Computed values

Compound	Case	Theory	Remark	Result
Si(100)-2×1 with the dangling bond of every dimer atom saturated by one F	etch step F2(g) → F (on a further Si and a further Si) + F (on a further Si), with the surface's Si-Si parted (the first reaction of F2 near the Sn-Si back bond of (*Si)SnF3; once the site has reacted with 2 F2; Sn in place of the reacting Si atom), 1.18 nm² surface cell	r2SCAN+rVV10	-	change in zero-point energy upon adsorption, before reaction 0.02 eV; change in zero-point energy from the separated reactants to the product 0.06 eV
amorphous SiO2 with 1.4 × 10¹⁴ free OH groups/cm²	etch step (*O)3Si(OH) + HF(g) → (*O)2SiF(OH) + *OH (HF breaking the Si-O back bond, with a neighbouring group of the surface as the proton's relay), reaction site: Si, initial bonds to O: 1.62, 1.63, 1.65 and 1.66 Å, bond broken: 1.63 Å, cell area: 1.45 nm²	r2SCAN+rVV10	one patch of a glass that a learned potential made; one site of one small amorphous model; the surface is metastable, as it has a lower form	change in zero-point energy upon adsorption, before reaction 0.09 eV